First-principles data

With r²SCAN+rVV10, we obtain for a free-standing (112) film of 8 cation layers cut from tetragonal (P42/nmc) Hf0.5Zr0.5O2 (indexed on a 3.6 × 3.6 × 5.2 Å cell, Hf and Zr in alternate planes, with 5 H2O taken up on each face per 37 Å² cell) (remark: not checked against measurements; it may have no barrier to the lower form; some molecules are loosely bound and turn easily; sensitive to the arrangement of H; only metastable) a mean cation–anion bond length in cation layer 7 (numbered from the higher-vacuum-level side) of 2.121 Å and a mean cation–anion bond length in cation layer 8 (numbered from the higher-vacuum-level side) of 2.132 Å.
With r²SCAN+rVV10, we obtain for a T-phase (P42/nmc) HfO$_2$ (112) film with 8 layers of metal ions and vacuum on both sides (hkl in the 3.6 × 3.6 × 5.2 Å cell setting, 1 NH$_3$/36 Å² adsorbed on each face) (remark: not checked against measurements; it may have no barrier to the lower form; sensitive to the arrangement of H; only metastable) a mean cation–anion bond length in cation layer 7 (numbered from the higher-vacuum-level side) of 2.104 Å and a mean cation–anion bond length in cation layer 8 (numbered from the higher-vacuum-level side) of 2.085 Å.